Simulation summary

formula; symmetry; system; method; remark; isotropic ²⁹Si hyperfine coupling a [MHz]; axial ²⁹Si hyperfine coupling b (A∥ = a + 2b) [MHz]
3C-SiC; -; vacancy–N complex (V_Si–N_C), 3C polytype, charge 0, spin 3/2, about C3v symmetry, nucleus: Si with 4 C at 1.84 to 1.90 Å, 1.84 Å from the atom with the most spin, mean of 3 alike; DFT-HSE06; "a state with opposed spins is lower; not HSE06's ground state; the isotropic part lacks core polarization"; 11.1; 0.15
β-Si3N4; -; Ge at the N position, charge -2, spin 1/2, on the N site with 3 Si at a mean 1.74 Å, about Cs symmetry, nucleus: Si with 3 N at 1.77 to 1.83 Å and 1 Ge at 2.19 Å, with the most spin; DFT-HSE06; "this charge is never the stable one; the isotropic part lacks core polarization"; -357; -29.3
diamond cubic Si; -; interstitial Cd, charge +1, spin 1/2, about Td symmetry, nucleus: Si with 4 Si at 2.36 Å, 7.08 Å from the atom with the most spin, mean of 4 alike; r2SCAN on HSE06 geometries; "this charge is never the stable one; probably depends on the cell's size; the isotropic part lacks core polarization"; -4.47; -0.02
alpha-quartz SiO2; P3221; Ge on Si's site next to interstitial O, charge +1, spin 1/2, about C1 symmetry, nucleus: Si with 4 O at 1.57 to 1.76 Å, 2.47 Å from the atom with the most spin; PBEsol on HSE06 geometries; the isotropic part lacks core polarization; 8.55; -1.05